Task: estimate the r²SCAN result for V10Ga6C (P-31m).
Answer: d(log moment)/d(log volume) 6.10 and bulk modulus of elasticity 161 GPa

Q: What does r²SCAN give for MnPd6Te (P4/mmm)?
A: The d(log moment)/d(log volume) is 0.30 and the bulk modulus of elasticity is 154 GPa.

Task: estimate the r²SCAN result for MnFeCoSi (F-43m).
Answer: d(log moment)/d(log volume) 0.64 and bulk modulus of elasticity 237 GPa

Task: estimate the r²SCAN result for Gd2Fe12P7 (Pm).
Answer: d(log moment)/d(log volume) 1.31 and bulk modulus of elasticity 116 GPa